| compound | case | theory | closest Pt(ads)–Si(surf) contact [angstrom] | shortest Pt(adsorbate)–Pt(surface) bond length [angstrom] | closest C(ads)–Si(surf) contact [angstrom] | longest Pt-C bond length in the adsorbate [angstrom] | r_max(C–C), adsorbate-internal bonds [angstrom] |
|---|---|---|---|---|---|---|---|
| Pt(CH2CHCH2)2 adsorbed on Si-terminated PtSi(011) (axes b < a < c) precovered with 3.8 N(CH3)2 per nm² | 1.58 nm² cell | rev-vdW-DF2 | 2.35 | 2.70 | 1.91 | 2.33 | 1.49 |